DFT results

| formula | system | method | remark | result |
|---|---|---|---|---|
| Si(111), with one H on each top Si atom | etch step H2O2(g) → OH (on its neighbour Si) + OH (on the site's own Si), with the surface's Si-Si (the named bond) parted, which frees SiF3(OH) (the first reaction of H2O2 near the Si-Si back bond of (*Si)SiF3; once the site has reacted with 2 HF), 1.15 nm² cell | transition-state theory on r2SCAN+rVV10 | this method missed its lab check on barriers; another bond may react more easily | log10 of the rate of passing over the activation barrier in s⁻¹ per available site, gas reactant at 1 Torr, 25 °C -5.1; log10 of the rate of passing over the activation barrier in s⁻¹ per available site, gas reactant at 1 Torr, 250 °C -2.1; log10 of the rate of passing over the activation barrier in s⁻¹ per available site, gas reactant at 1 Torr, 600 °C -0.3; log10 of the rate coefficient in s⁻¹ for crossing the activation barrier from the adsorbed state, 25 °C 0.8; log10 of the rate coefficient in s⁻¹ for crossing the activation barrier from the adsorbed state, 250 °C 5.6; log10 of the rate coefficient in s⁻¹ for crossing the activation barrier from the adsorbed state, 600 °C 8.1 |
| amorphous SiO2 with 4.1 OH per nm² | etch step (*O)2SiF2 + COF2(g) → (*O)SiF3 + *OCOF (COF2 breaking the Si-O back bond; once the site has reacted with 1 HF), at the Si that starts bonded to F at 1.57, F at 1.58, O at 1.59 and O at 1.61 Å, whose 1.61 Å bond breaks, 1.45 nm² cell | transition-state theory on HSE06-D3(BJ)//r2SCAN+rVV10 with a ωB97M-V cluster correction | r2SCAN+rVV10 missed its lab check on barriers; one patch of a glass that a learned potential made; one site of one small amorphous model; the surface is metastable, as it has a lower form | log₁₀[r(1 Torr, 25 °C)/s⁻¹] for reaction from the gas phase (r per free site) -25.9; log₁₀[r(1 Torr, 250 °C)/s⁻¹] for reaction from the gas phase (r per free site) -14.6; log₁₀[r(1 Torr, 600 °C)/s⁻¹] for reaction from the gas phase (r per free site) -8.5; log₁₀[k(25 °C)/s⁻¹] for reaction from the adsorbed complex -22.9; log₁₀[k(250 °C)/s⁻¹] for reaction from the adsorbed complex -8.4; log₁₀[k(600 °C)/s⁻¹] for reaction from the adsorbed complex -0.6 |